MoNi6Zn in Pmm2 by r2SCAN meta-GGA -> plasma frequency 2.66 eV, r.m.s. Fermi speed 2.02 ×10⁵ m/s, ρ_0 × λ 15.6 ×10⁻¹⁶ Ω m², minimum plasma frequency 2.36 eV, highest plasma frequency ω_p in any direction 3.00 eV, ρ × λ (best axis) 14.1 ×10⁻¹⁶ Ω m²
CaIrZn in C2/m by r2SCAN meta-GGA -> N(E_F) including spin-orbit coupling 0.21 per eV per atom, cohesive energy including spin-orbit coupling 3.75 eV/atom